DFT results

When the gas-phase reaction Te(OMe)2 + H2O → Te(OH)(OMe) + MeOH is calculated with transition-state theory on CCSD(T)//PBE0-D3(BJ) (remark: not checked against measurements; the barrier from the reactants' complex may be much higher), the log10 of the effective first-order rate constant in s⁻¹ for 100 Pa of coreactant at 200 °C is -4.3, the log10 of the effective first-order rate constant in s⁻¹ for 100 Pa of coreactant at 300 °C is -3.2 and the log10 of the effective first-order rate constant in s⁻¹ for 100 Pa of coreactant at 400 °C is -2.4.
We ran DFT (r2SCAN) on an O atom (bonded to 3 Ga; 3.12 Å from the defect) at an O vacancy holding one H (charge +1; as H on metal; the missing O was bonded to 3 Ga; nearest metals Ga at 1.8 Å, Ga at 2.0 Å, Ga at 2.9 Å, Ga at 3.0 Å and Ga at 3.4 Å) in amorphous Ga2O3 (a-Ga2O3) (remark: such values missed their lab check; a learned potential made the glass) and found that its C_Q(¹⁷O) is 6.25 MHz and its η (EFG) is 0.38.
When an O atom (in C4CrO4; bonded to C, and to Ru of the surface; O-C 1.21 Å, O-surface Ru 2.24 Å) of reacted Cr(CO)6 (split into C4CrO4 (on Ru) and 2 × CO (on Ru)) on clean Ru(0001) (coverage = 0.99/nm2) is calculated with r2SCAN ΔSCF on r2SCAN+rVV10 geometries (remark: its lab check passed, but had no case like this; other products may be lower), the O 1s XPS peak position on a Fermi-referenced binding-energy scale calibrated with one measured line is 531.34 eV.
We ran LAK on r2SCAN geometries on an O atom (bonded to 1 In, 1 Ga and 1 Zn; 2.73 Å from the defect) at interstitial H (charge +1; as a hydroxyl; nearest metals Ga at 2.4 Å, Zn at 2.4 Å, Ga at 2.6 Å, In at 2.9 Å and Ga at 3.1 Å) in amorphous In-Ga-Zn oxide (In:Ga:Zn = 1:3:6) (remark: such values missed their lab check; a learned potential made the glass) and found that its C_Q(¹⁷O) is 5.15 MHz.
We ran r2SCAN ΔSCF on r2SCAN+rVV10 geometries on a C atom (bonded to 2 O and C) of intact adsorbed EtCOOH on clean TiN(100) surface (coverage = 0.86/nm2) (remark: its lab check passed, but had no case like this; at best metastable, as a reacted form is lower) and found that its C 1s XPS peak position on a Fermi-referenced binding-energy scale calibrated with one measured line is 287.68 eV.
We ran r2SCAN-D4//ωB97X-D3(BJ) on the gas-phase dissociative ionization e⁻ + InMe2(SiH3) → InMe2⁺ + SiH3 + 2 e⁻ (remark: not checked against measurements) and found that its thermochemical threshold Eth(0 K) is 8.36 eV.
We ran r2SCAN-D4/SMD//B3LYP-D4 on the Si–N bond-breaking reaction of Si(NHSiH3)2F-NHSiH3 (a cluster representing silicon nitride) with HF and HCl in water (3 extra explicit H2O, [preassociated etchant] = 1 M, associative mechanism) (remark: this method missed its lab check) and found that its Gibbs energy change ΔG for forming the prereaction complex from the separated reactants at 25 °C is 19.8 kJ/mol, its Gibbs energy of activation Δ‡G for TS1 measured from the isolated reactants (formation of the Si-F bond, 25 °C) is 27.8 kJ/mol, its Gibbs energy change from the separated reactants to the first intermediate (adduct) at 25 °C is -16.7 kJ/mol, its ΔG of TS2 vs. separated reactants (H transfer, 25 °C) is -16.3 kJ/mol, its Gibbs free energy of the second intermediate (adduct) relative to the separated reactants at 25 °C is -23.4 kJ/mol and its Gibbs free energy of TS3 (Si-O bond formation) relative to the separated reactants at 25 °C is -8.1 kJ/mol.
We ran ωB97M-V//ωB97X-D3(BJ) on gaseous Cr(CO)5 (name: pentacarbonylchromium) (remark: a ground state's spin is unsure) and found that its energy of the relaxed cation relative to the cation at the neutral geometry is -0.43 eV.
We ran DFT (r2SCAN) on the CuAl(001) surface Al vacancy (C2/m, Al/Cu-terminated) (ideally cleaved surface, lowest-energy termination, cell angle β = 125°) (remark: this method missed its lab check on pure metals' adatoms; its lowest form is Cu vacancy plus Cu on Al's site) and found that its activation energy for migration along [0-10] is 0.99 eV, its diffusion activation energy parallel to [0-10], including the defect formation energy, for the stoichiometric crystal at 300 °C is 1.93 eV and its energy difference ΔE (saddle point minus unreconstructed defect) for the [0-10] migration path is 0.77 eV.
We ran ωB97M-V/SMD//B3LYP-D4 with no outer waters on the aqueous equilibrium [Ni(H2O)6]²⁺ + C10H12N2O8⁴⁻ ⇌ [Ni(C10H12N2O8)(H2O)]²⁻ + 5 H2O (ligand, in any protonation state: ethylenediaminetetraacetate) (remark: this method missed its lab check; the method's mean absolute error on like measurements is 8.1 log units; a species may have a lower form) and found that its base-10 logarithm of the binding constant K at 25 °C is 45.2 and its ΔrG⦵(25 °C) is -258.0 kJ/mol.
We ran RPBE on r2SCAN geometries on C interstitial at the (112) coherent twin boundary in niobium (Nb) (No. 229) (translated along the interface relative to the ideal geometry) (remark: not checked against measurements; may be too low, as whole planes slid; may not be converged with the cell's size) and found that its defect–fault interaction energy at the energetically preferred fault site, negative if attractive is -0.006 eV.
We ran PBE0-D3(BJ)//ωB97X-D3(BJ) on the unimolecular gas-phase decomposition of ZrCl(OH)2 to ZrCl(OH) + OH (remark: not checked against measurements; a ground state's spin is unsure) and found that its ΔE_diss(0 K) is 5.54 eV.
When the reaction Hf(NMe2)4 → Hf(NMe2)3* + NMe2* (Hf(NMe2)4 = tetrakis(dimethylamido)hafnium) at a full inhibitor layer of butanethiol (bound by BuSH → C4H9S* + ½ H2; 6.1 per nm²), less one molecule per cell, on clean Co(0001) (1.47 nm² periodic slab model) is calculated with rev-vdW-DF2//r2SCAN+rVV10 (remark: not checked against measurements; a structure isn't fully relaxed; a surface atom is drawn up, over an unknown barrier; from a constrained structure, not a true saddle), the ΔE‡ relative to the separated reactants is 4.52 eV and the activation barrier relative to the adsorbed state is 5.01 eV.
We ran hybrid DFT (HSE06) on an O vacancy with added NH near the interface of amorphous SiO2 on amorphous InGaZnO4 (1.2 Å into the amorphous InGaZnO4 from interface 2) (remark: one site in one model; includes a wider rearrangement of the stack; a lower structure may be missing; the passivant doesn't stay bonded at the defect; not checked against measurements) and found that its NH binding energy (positive = bound) vs. the free radical, charge state +2 before and after is 2.50 eV and its binding energy relative to an isolated NH radical (positive if bound) with the Fermi level at the valence band maximum of amorphous InGaZnO4 is 2.50 eV.
We ran rev-vdW-DF2 on Al(CH3CH(CH2)CH3)2(hfac) adsorbed on Al-terminated θ-CuAl2(001) (hfac: hexafluoroacetylacetonate) and found that its shortest adsorbate-to-substrate O–Al bond distance is 1.93 Å, its shortest adsorbate-to-substrate C–Al bond distance is 2.22 Å, its longest Al–C bond in the adsorbed species is 1.99 Å, its longest C-C bond length in the adsorbate is 1.54 Å, its longest Al–O bond in the adsorbed species is 1.93 Å and its longest O–C bond in the adsorbed species is 1.46 Å.
When a C atom (bonded to 3 Si at 1.78 to 1.79 Å; 2.1 Å from the defect's centre; 6.0 Å into the 4H-SiC from the interface at the C face (000-1) of 4H-SiC) at a Si vacancy (charge -3; spin moment 1 μB; 3.9 Å into the 4H-SiC from the interface at the C face (000-1) of 4H-SiC) in a stack of SiO2 on 4H-SiC(0001) and (000-1) (model 4) is calculated with HSE06 ΔSCF (remark: atoms' shifts narrowly missed their lab check; one small model of the interface; the mean of any spin-split line), the C 1s binding energy shift with respect to the same atom without the defect is -3.06 eV.
We ran rev-vdW-DF2//r2SCAN+rVV10 on the reaction TiCl* + F* + HCl(g) → TiCl2* + HF(g) at a top Ti atom (originally bonded to 4 O and 2 F) on anatase TiO2(101) after fluorination to 10.3 F nm⁻² (in-plane supercell area: 1.16 nm2) (remark: not checked against measurements; a state may be metastable) and found that its energy change on ligand uptake is 0.34 eV.
When the gas-phase dissociative electron attachment e⁻ + AsH2(CF3) → AsH(CF3) + H⁻ is calculated with CCSD(T)//ωB97X-D3(BJ) (remark: not checked against measurements), the thermochemical threshold Eth(0 K) is 2.41 eV.
We ran harmonic transition-state theory on RPBE//rev-vdW-DF2 on the reaction Si2H6* + Br* → SiH3SiH2* + HBr* on Si-terminated ZrSi2(021) (axes c < a < b) (remark: a pose with a barely broken bond is lower; probably too high; only an estimate, as no saddle converged) and found that its log10 of the site-normalized forward rate constant in s⁻¹ at unit coverages, 200 °C is 6.0, its log10 of the site-normalized forward rate constant in s⁻¹ at unit coverages, 300 °C is 7.4 and its log10 of the site-normalized forward rate constant in s⁻¹ at unit coverages, 400 °C is 8.4.
We ran r2SCAN+rVV10 on rescaled r2SCAN geometries on interstitial F in TiSi2 (Fddd) (under 1 bar of F2, if no compound forms) (remark: not checked against measurements; beyond the dilute limit, so only a formal value) and found that its common logarithm of the equilibrium F-to-host atom ratio in solid solution at 100 °C is -1.4.
When polar orthorhombic (Pca21) Hf0.5Zr0.5O2 with Ca on 3.12% of the cation sites and compensating vacancies on 1.56% of the O sites ((001) film at +2% biaxial strain, one quasi-random Zr16Hf15CaO63 cell, single domain, axis 1 the long one and 3 along the polarization as counted from fluorite) is calculated with r2SCAN+rVV10 (remark: not checked against measurements), the elastic modulus C11 is 262 GPa, the elastic modulus C22 is 361 GPa, the elastic modulus C33 is 350 GPa, the elastic modulus C23 is 109 GPa, the elastic modulus C13 is 77 GPa and the elastic modulus C12 is 81 GPa.
When pseudomorphic Cu/Co(0001) is calculated with DFT (PBEsol) (remark: the same calculation in r2SCAN+rVV10 missed its lab check on wetting), the energy per atom to add ML 1, referenced to strain-free bulk metal (negative if wetting) is -0.14 eV, the formation energy per atom of monolayer 2 relative to the unstrained bulk metal is -0.01 eV, the formation energy per atom of monolayer 3 relative to the unstrained bulk metal is 0.01 eV, the areal energy cost of depositing the first monolayer from the bulk metal (negative if favorable) is -0.43 J m⁻², the mean adatom binding energy in the first ML, gas-phase atom reference (positive = bound) is 4.22 eV and the subsurface burial energy of the first monolayer, per atom (negative if burial is favored) is 0.47 eV.
We ran PBE0-D3(BJ) on the gas-phase reaction SbBr2 → SbBr + Br and found that its bond-breaking enthalpy at 298 K is 265.5 kJ/mol and its entropy of reaction at 298 K and 1 bar is 105 J/(mol K).
We ran r2SCAN on HSE06 geometries on Mg on Si's site next to O on N's site in beta-Si3N4 (P63/m) (charge +1, spin 1, on the N site with 3 Si at a mean 1.74 Å, about C1 symmetry, nucleus: Si with 4 N at 1.72 to 1.74 Å, 4.11 Å from the atom with the most spin, mean of 2 alike) (remark: the isotropic part lacks core polarization) and found that its ²⁹Si isotropic hyperfine coupling constant is 12.2 MHz and its ²⁹Si anisotropic hyperfine parameter b (with A∥ = a + 2b) is 0.13 MHz.